First-principles data

Crystal, Space group, Case, Method, Result
MnP-type NiGe, -, pressurized to 9 GPa, PBE, maximum first-shell bond length around nickel 2.754 angstrom; ΔV/V -5.702 %
NiCrO4, Cmcm, -1% uniaxial strain along [100], r2SCAN, maximum first-shell bond length around nickel 2.027 angstrom; average Poisson strain 0.418 %